Calculated properties

ZnHg3S2Se2 (Cmm2), -3% uniaxial deformation along [100]; PET-OMat-S+D3(BJ) (machine-learned potential); volume: 25.6 Å³ per atom
zinc blende SiSn; evGW0@r²SCAN; calculated band gap: 1.07 eV
K2TeO2F4 (I4/m), at the lattice parameters of Rb2TeO2F4; GGA-PBEsol; shear modulus (Hill average): 7.11 GPa; Young's modulus (Hill average): 17.16 GPa; elastic constant C44: 7.84 GPa; transverse speed of sound in a polycrystal: 1.502 km/s; elastic Debye temperature: 187.2 K
GaPt6Ta (P4/mmm); r²SCAN; density of states within about 0.2 eV of the Fermi level: 0.187 states/eV per atom; shear modulus (Hill average): 94.46 GPa; Young's modulus (Hill average): 252.0 GPa; elastic constant C11: 357.3 GPa; elastic constant C12: 205.6 GPa; elastic constant C13: 200.8 GPa